With r2SCAN+D3(BJ), we obtain for a sheet of Sn2PtS6 [R-3] (2 layers) a valence band maximum below the vacuum level of 6.83 eV.
Calculations on the (010) surface of LuO2 [C2/m] (7.1 Å film) with DFT-HSE06 yield a valence band maximum below the vacuum level of 5.21 eV.
Calculations on a Sn-for-Si substitution (Sn_Si) in a sheet of silicon ditelluride (sublattice concentration 1/8) with TPSS yield a valence band maximum below the vacuum level of 5.24 eV.
With PBEsol+D3(BJ), we obtain for a (110)-oriented beta-rubidium silanide surface (14.0 Å thin film) a valence band maximum below the vacuum level of 4.12 eV.
Calculations on a (100)-oriented Al2Ga4AsSb5 surface [C2] (19.2 Å thin film) with DFT-PBEsol yield a valence band maximum below the vacuum level of 4.65 eV.
With DFT-PBEsol, we obtain for a (100)-oriented ZnLiRbO2 surface [I-4m2] (7.0 Å thin film) a valence band maximum below the vacuum level of 4.49 eV.
Calculations on a (110)-oriented lead(IV) sulfide surface [Pa-3] (9.7 Å thin film) with r2SCAN+SOC yield a valence band maximum below the vacuum level of 4.76 eV.
Calculations on a two-dimensional structure of Ga3In3S2Te4 [Cm] (3-layer-thick film) with HSE06+D3 yield a valence band maximum below the vacuum level of 5.58 eV.
Calculations on a (010)-oriented AgLaCaTe3 surface [P21/m] (10.8 Å thin film) with PBEsol+D3(BJ) yield a valence band maximum below the vacuum level of 4.74 eV.
With DFT-PBEsol, we obtain for a (100)-oriented CoLuH3 surface [Cmcm] (7.1 Å thin film) a valence band maximum below the vacuum level of 3.44 eV.
Calculations on the (11-20) surface of KCuTe [P63/mmc] (8.8 Å film) with HSE12s yield a valence band maximum below the vacuum level of 4.76 eV.
With rVV10, we obtain for a two-dimensional structure of RhPoAt [C2/m] (2-layer-thick film) a valence band maximum below the vacuum level of 4.53 eV.
With vdW-DF-C09, we obtain for the (11-20) surface of Cd4ZnO5 [R3m] (7.0 Å film) a valence band maximum below the vacuum level of 5.66 eV.
With DFT (LDA), we obtain for a (100)-oriented Ga2InAs2Sb surface [I-4m2] (6.3 Å thin film) a valence band maximum below the vacuum level of 4.78 eV.
With DFT-PBEsol, we obtain for a (11-20)-oriented Zn2HgS3 surface [P3m1] (9.7 Å thin film) a valence band maximum below the vacuum level of 5.83 eV.
Calculations on a (001)-oriented InKS surface [Cmcm] (12.0 Å thin film) with TM yield a valence band maximum below the vacuum level of 3.70 eV.